DFT results

We ran GGA-PBEsol on a (10-10) slab of CrPdP (P-62m) (film thickness 16.4 Å) and found that its magnetic moment per atom is 1.03 μ_B/atom. We ran r²SCAN on a W-on-Zr substitution (W_Zr) in zirconium monosulfide (ZrS) (P4/nmm) (25% W doping) and found that its lattice parameter a is 3.506 Å, its unit-cell edge length c is 5.692 Å, its average distance from the dopant site to its 6 nearest neighbors is 2.684 Å and its atomic volume change ΔΩ/Ω0 is -2.859 %. We ran GGA-PBEsol on Ba3Pd3Cu (C2/m) and found that its elastic-constant Debye temperature TD is 161.9 K. We ran MACE-MPA-0 (machine-learned potential) on P substituting for N in Lu2C3N6 (R32) (1 in 24) and found that its substitutional energy is 2.54 eV. When a (110) slab of C54 titanium digermanide (film thickness 6.5 Å) is calculated with r²SCAN, the mean nearest-neighbor separation is 2.536 Å, the separation of the film's two opposite outermost atomic planes is 6.139 Å and the minimum distance between any two atoms is 2.516 Å. When a (10-10) film of Sc3IrGa2Al3 (about 12 Å thick (on the ordered crystal's own axes), with In for the outermost Ga) is calculated with GGA-PBEsol, the D(E) averaged from about 0.2 eV below to about 0.2 eV above EF is 0.760 states/eV per atom. We ran r²SCAN on In substituting for Nb in NbRh (P4/mmm) (25% In) and found that its lattice parameter a is 2.902 Å, its unit-cell edge length c is 3.774 Å, its average distance from the dopant site to its 12 nearest neighbors is 2.826 Å and its atomic volume change ΔΩ/Ω0 is 1.617 %. We ran GGA-PBEsol on a (001) slab of Ti2NbSn (Cmcm) (film thickness 4.7 Å) (remark: doubtful: the cells may differ in a second way, such as a distortion that only some of them made, so their differences needn't come from the stated change) and found that its work function Φ is 4.42 eV. When a neutral Lu-on-Sc antisite in a sheet of LuScS2Br2 (36-atom cell) is calculated with r2SCAN+D3(BJ) (remark: doubtful), the ionization potential (IP) is 7.05 eV. We ran SevenNet-l3i5 (machine-learned potential) on F substituting for O (next to 2 Sn and 2 Zn) in Zn4HfSnO8 (P2/m) (1 in 16) and found that its substitutional energy is 0.10 eV. When Cu4CdSn3Bi4 (P-43m) is calculated with GGA-PBEsol, the D(E) averaged from about 0.4 eV below to about 0.4 eV above EF is 0.399 states/eV per atom. We ran r²SCAN on the (110) surface of TiHfCN (P4/mmm) (6.6 Å film) and found that its D(E) averaged from about 0.2 eV below to about 0.2 eV above EF is 0.288 states/eV per atom. When the (101) surface of Nb5Al3 (I4/mcm) (6.8 Å film) is calculated with r2SCAN+D3(BJ)-ATM, the calculated electronic band gap is 0.00 eV. We ran r²SCAN on CsZn4P2As (P4/mmm) and found that its lattice parameter a is 4.096 Å and its unit-cell edge length c is 10.55 Å. We ran TM on CeTeCl (P4/nmm) and found that its D(E) averaged from about 0.2 eV below to about 0.2 eV above EF is 1.778 states/eV per atom, its spin polarization around the Fermi energy is 99.27 % and its highest spin magnetic moment among all atomic sites is 0.973 μ_B. We ran GGA-PBEsol on a P-on-Ge substitution (P_Ge) in Si4C3Ge (Amm2) (1 in every 4 substituted) and found that its substitutional energy is -1.50 eV. When the (110) surface of InGa2AlO6 (C2/c) (13.0 Å film) is calculated with sX-LDA, the ionization potential (IP) is 8.03 eV. When the (010) surface of Ca2SiS4 (Fddd) (11.9 Å film) is calculated with N12 (remark: doubtful: it includes the strain energy of another functional's geometry), the E_surf is 0.57 J m⁻². We ran r²SCAN on a (110) slab of Ca3Ag2Zn (P4/mmm) (film thickness 7.7 Å) and found that its mean nearest-neighbor separation is 3.099 Å, its separation of the film's two opposite outermost atomic planes is 5.182 Å and its minimum distance between any two atoms is 3.019 Å. When a (10-10) slab of Zr3Au3Cu2 (P-62m) (film thickness 5.9 Å) is calculated with r²SCAN, the E_surf is 2.05 J m⁻². We ran r²SCAN on Ru2SnPb3 (Fmm2) and found that its D(E) averaged from about 0.4 eV below to about 0.4 eV above EF is 0.765 states/eV per atom, its arithmetic mean of the Voigt and Reuss shear moduli is 49.15 GPa, its VRH Young's modulus is 128.0 GPa, its ΔH_mix relative to RuSn2 (I4/mcm) and RuPb2 (I4/mcm) is 13.80 meV per atom, its νH is 0.302 and its isotropic aggregate VP is 3.759 km s⁻¹. We ran HSE06 on a (010) film of Ag5Sn (~9 Å slab cut parallel to {110} of the cubic parent structure, with In occupying the outermost Ag sites) and found that its calculated electronic band gap is 0.00 eV. When a Pb-on-Ga substitution (Pb_Ga) (9-fold site) in SrPt6Ga4 (P-6m2) (1 in every 12 substituted) is calculated with HSE06 (remark: doubtful: it includes the strain energy of another functional's geometry), the substitutional energy is 2.44 eV. When a Se-on-S substitution (Se_S) in Sc4SbS2 (P2_1/m) (1 in every 8 substituted) is calculated with PET-MAD-S 1.6 (machine-learned potential), the substitutional energy is 0.79 eV.